Within r2SCAN+rVV10 with HSE06 band edges, an In(001) contact on Ba₃TiS₅(001) (remark: this method failed a lab check: a barrier's change between two metals on one substrate) is found to have an n-type SBH of 0.665 eV and a p-type SBH of 1.54 eV.
YAlO₃(001) with a Rh(111) overlayer was studied in r2SCAN+rVV10 (remark: this method failed a lab check: a work of adhesion's change between two substrates), where its interfacial cleavage energy equals 1.71 J/m², its min(W_sep, 2γ_metal) equals 1.71 J/m² and its equilibrium contact angle equals 111 deg.